Calculations on Ca2Ir2Al (C2/c, #15) with DFT-r2SCAN yield a D(E_F) with spin-orbit interaction of 0.61 per eV per atom and a cohesive energy including spin-orbit coupling of 4.76 eV per atom.
With r²SCAN+U, we obtain for Sm2NiSnO6 (P21/c, #14) a magnitude of the Ni spin magnetic moment with spin-orbit coupling, excluding 4f moments of 1.72 μ_B.
With r²SCAN+U, we obtain for Sr2LaMn2O7 (I4/mmm, #139) an ε″ (interband, 3 eV) of 1.6 and an ε″ (interband, 5 eV) of 3.5.
Calculations on LiCa2Mn2Si5O14(OH) (P-1) with r²SCAN+U yield a modulus of elasticity in shear of 53.9 GPa, a modulus of elasticity of 137 GPa, a transverse contraction ratio of 0.27, a density ρ of 3.25 g/cm^3, a bulk modulus −V(∂P/∂V) of 99.1 GPa and a universal elastic anisotropy (A_U) of 0.53. Experiment gives it a density of 3.32 g/cm³ (lithiomarsturite, measured specific gravity, natural sample).
With DFT-r2SCAN, we obtain for CaIn (I4/mmm) a calcium 3d density of states at the Fermi energy per eV per calcium atom of 0.28, an indium 5s density of states at the Fermi energy per eV per indium atom of 0.043 and an indium 5p density of states at the Fermi energy per eV per indium atom of 0.43.
Calculations on NaFeAs (P4/nmm, #129) with DFT-r2SCAN yield a m_e* of 2.10 m0.
Calculations on CsIn4Br5 (I4/mmm, #139) with r²SCAN+rVV10 yield a normalized first moment of the occupied Br 4p projected density of states about the VBM of -2.75 eV.
Calculations on Cs4PbO4 (P21/c, #14) with r²SCAN+rVV10 yield a closest Pb–O contact distance of 2.07 angstrom and a closest Cs–O contact distance of 2.80 angstrom.